First-principles data

r²SCAN run on InZr3F15 (space group R-3c) finished: indium electric field gradient (V_zz) = -0.80 ×10²¹ V/m², η_Q(In) = 0.00, In quadrupolar coupling constant C_Q (absolute value) = 14.9 MHz, highest-frequency In NQR line = 2.49 MHz, zirconium electric field gradient (V_zz) = -4.31 ×10²¹ V/m², η_Q(Zr) = 0.54
r2SCAN+rVV10 run on orthorhombic SrSn3Te4 (space group Cmmm) finished: m_e* along a = 0.12 m0, electron m* (∥ c) = 0.14 m0, electron m* (∥ b) = 0.27 m0